{"compound": "AlSi2C2N", "space_group": "P63mc", "system": "(20-21) face", "method": "DFT (r2SCAN)", "remark": "may be polar", "surface energy σ [J/m²]": 2.90}
{"compound": "Mg2Al3Si5", "space_group": "Pm", "system": "(101) face", "method": "DFT (r2SCAN)", "surface energy σ [J/m²]": 0.75}